DFT results

gaseous TeO(OH)2, name: dihydroxooxotellurium by r2SCAN-D4//ωB97X-D3(BJ) (remark: not checked against measurements) => VIE 10.28 eV, adiabatic ionisation energy 9.91 eV, AEA 1.24 eV, VDE of the anion 2.57 eV
gaseous SnCl2(NH2)2, name: diamidodichlorotin by r2SCAN-D4//ωB97X-D3(BJ) (remark: not checked against measurements) => VIE 9.67 eV, adiabatic ionisation energy 9.10 eV, vertical electron affinity 0.24 eV, AEA 1.73 eV, VDE of the anion 2.87 eV
gaseous CHFCl, name: chlorofluoromethyl radical by ωB97M-V//ωB97X-D3(BJ) (remark: not checked against measurements) => VIE 9.15 eV, vertical electron affinity 0.06 eV, VDE of the anion 2.36 eV
gaseous Ir(EtCp)(CO)2, name: dicarbonyl(ethylcyclopentadienyl)iridium by ωB97M-V//ωB97X-D3(BJ) (remark: not checked against measurements) => VIE 7.46 eV, adiabatic ionisation energy 7.15 eV, AEA 0.04 eV, VDE of the anion 1.03 eV
gaseous HfCl(NMe2), name: chloro(dimethylamido)hafnium by PBE0-D3(BJ)//ωB97X-D3(BJ) (remark: not checked against measurements; the spin-orbit correction may lower a closed shell slightly too much) => VIE 6.66 eV, adiabatic ionisation energy 6.35 eV, vertical electron affinity 0.55 eV, AEA 0.66 eV
gaseous TaO2(OH), name: hydroxodioxotantalum by B2GP-PLYP-D3(BJ)//ωB97X-D3(BJ) (remark: not checked against measurements) => VIE 10.61 eV, adiabatic ionisation energy 10.06 eV, vertical electron affinity 2.13 eV, AEA 2.27 eV, VDE of the anion 2.43 eV
gaseous HfPhCl3, name: trichloro(phenyl)hafnium by B2GP-PLYP-D3(BJ)//ωB97X-D3(BJ) (remark: not checked against measurements) => VIE 9.48 eV, adiabatic ionisation energy 8.96 eV, vertical electron affinity 0.57 eV, AEA 0.85 eV, VDE of the anion 1.70 eV
gaseous TeCl(OEt), name: chloro(ethoxo)tellurium by PBE0-D3(BJ)//ωB97X-D3(BJ) (remark: not checked against measurements) => VIE 8.36 eV, adiabatic ionisation energy 8.13 eV, vertical electron affinity 0.50 eV, AEA 1.98 eV, VDE of the anion 3.18 eV